1. wurtzite GaN, scandium–fluorine complex (Sc_Ga–F_i), charge 0, spin 1/2, about Cs symmetry, nucleus: Ga with 4 N at 1.95 to 1.96 Å, 2.7 Å from the atom with the most spin: DD-PBE0 on HSE06 geometries (remark: this charge is never the stable one) ⁶⁹Ga quadrupole coupling constant 4.22 MHz, N↑ − N↓ in the atom's Voronoi cell -0.001 electrons